* Zn$_2$MoSiN$_4$ in Cm: DFT-r2SCAN magnetic moment 0.0 μB per atom
* Ni$_{12}$Al$_{11}$Si in P4/mmm: DFT-r2SCAN magnetic moment 0.0 μB per atom